Computed values

NaInTe2 (space group I4/mcm) was studied in DFT-PBEsol, where its hole effective mass (harmonic mean over directions) equals 0.457 m₀.